r2SCAN ΔSCF on r2SCAN+rVV10 geometries predicts that a surface Mo atom (bonded to 2 O and 10 Mo, and to C of the adsorbate; 1.1 Å below the adsorbate-free surface's top heavy atom) beside reacted AlMe3 (split into C2H6Al (on O) and CH3 (on Mo)) on Mo(110) with one threefold-site O atom per two top-layer Mo atoms (2×1 periodicity) (areal coverage of 0.89 per square nanometer) (remark: its lab check passed, but had no case like this; other products may be lower) has an EB(Mo 3d5/2) (EF = 0, calibrated to one experimental line) of 228.37 eV, a ΔEB(Mo 3d5/2) relative to the substrate line of 0.47 eV, an initial-state term of ΔEB(Mo 3d5/2) relative to the substrate line of 0.59 eV and a final-state (screening) contribution to the Mo 3d5/2 binding energy shift from the substrate line of -0.12 eV.